* NiCaSi₂ (space group P6₃/mmc): PET-OMat-S (machine-learned potential) B0 78 GPa
* In₂TaTi₃C₂ (space group P3m1): PBEsol B0 152 GPa